First-principles data

An In atom (bonded to 5 O; to 6 O without the defect; 3.20 Å from the defect) at an O vacancy holding two H (charge 0; as two H on metals; the missing O was bonded to 2 In and 1 Zn; nearest metals In at 2.1 Å, In at 2.5 Å, Zn at 2.5 Å, Zn at 2.6 Å and Zn at 3.7 Å) in amorphous InGaZnO4 of low density (4.75 g/cm³) was studied in r2SCAN (remark: not checked against measurements; a learned potential made the glass; with the core hole its sign may differ), where its initial-state In 1s core-level shift (CLS) from the mean In binding energy in the defect-free film equals 0.56 eV and its change in the atom's initial-state In 1s binding energy on introducing the defect equals 0.07 eV.